Simulation summary

a-InGaZnO4 obtained at a quenching rate of 3 K ps⁻¹, O atom (bonded to 2 Ga and 1 Zn at 1.84 to 2.05 Å), quenched structure 4, no defects by r²SCAN with semicore states (remark: such values missed their lab check; a learned potential made the glass) -> ¹⁷O QCC (C_Q) 5.06 MHz